Computed values

Formula, Case, Functional, Remark, Result
"oxidation of the Si-C bond of Si(OSiH3)2(OH)-CH3 (model cluster, low-k organosilicate) by aqueous HO2⁻", "stepwise oxidative pathway, 1 M etchant, 3 added explicit waters", ωB97M-V/SMD//B3LYP-D4, "this method missed its lab check; probably too high, as this functional overestimates saddles with a long O-O bond", "ΔG‡ component at 25 °C from the electronic energy in vacuum 104.2 kJ mol⁻¹; contribution of implicit solvation to the free energy of activation at 25 °C 21.0 kJ mol⁻¹; contribution of the zero-point energy change to the free energy of activation at 25 °C -0.8 kJ mol⁻¹; ΔH_therm contribution to ΔG‡(25 °C) -3.7 kJ mol⁻¹; ΔG‡ − ΔH‡ at 25 °C (entropic term, −TΔS‡) 10.5 kJ mol⁻¹"
NiCp(NO) adsorbed on Ni-terminated δ-Ni2Si(100) (axes b < a < c) precovered with 4.8 I per nm², 1.05 nm² cell, optB88-vdW//rev-vdW-DF2, the same calculation in rev-vdW-DF2 missed its lab check on clean surfaces, adsorption energy (negative values indicate binding) -1.50 eV
dissociation of adsorbed Al(acac)(CH3)2 into adsorbed Al(acac)(CH3) and CH3 on Ni(111), acac: acetylacetonate, r²SCAN+rVV10//rev-vdW-DF2, this method puts whole depositions too far uphill; a pose with a barely broken bond is lower, ΔEr (each adsorbed species calculated separately) -0.53 eV
InGaZnO4 quenched into the amorphous state at 270 K ps⁻¹, "O atom (bonded to 1 In, 1 Ga and 2 Zn; 3.78 Å from the defect) at an O vacancy (charge +2; the missing O was bonded to 1 In and 2 Ga; nearest metals Ga at 2.0 Å, In at 2.1 Å, In at 2.8 Å, Ga at 3.0 Å and Ga at 3.1 Å)", HSE06 on r²SCAN geometries, such values missed their lab check; a learned potential made the glass, ¹⁷O quadrupole coupling constant (C_Q) -1.12 MHz